DFT results

| Formula | Case | Functional | Remark | Result |
|---|---|---|---|---|
| gaseous Mg(SiMe3)2 | name: bis(trimethylsilyl)magnesium | r2SCAN-D4//ωB97X-D3(BJ) | not checked against measurements | vertical ionization energy 6.84 eV; adiabatic ionization energy 6.35 eV; adiabatic electron affinity (AEA) 0.64 eV; vertical detachment energy (VDE) of the anion 1.21 eV |
| gaseous YCp2(SH) | name: bis(cyclopentadienyl)(sulfanyl)yttrium | r2SCAN-D4//ωB97X-D3(BJ) | not checked against measurements | vertical ionization energy 8.07 eV; adiabatic ionization energy 7.69 eV; vertical electron affinity 0.39 eV; adiabatic electron affinity (AEA) 0.56 eV; vertical detachment energy (VDE) of the anion 0.61 eV |
| gaseous V(NCO)4 | name: tetrakis(isocyanato)vanadium | ωB97M-V//ωB97X-D3(BJ) | not checked against measurements; far from the other functionals | vertical ionization energy 9.23 eV; adiabatic electron affinity (AEA) 4.39 eV; vertical detachment energy (VDE) of the anion 5.08 eV |
| gaseous PtI3 | name: platinum triiodide | B2GP-PLYP-D3(BJ)//ωB97X-D3(BJ) | not checked against measurements; this method's vertical and adiabatic electronic energies are in an impossible order, so at least one is poor | vertical ionization energy 8.52 eV |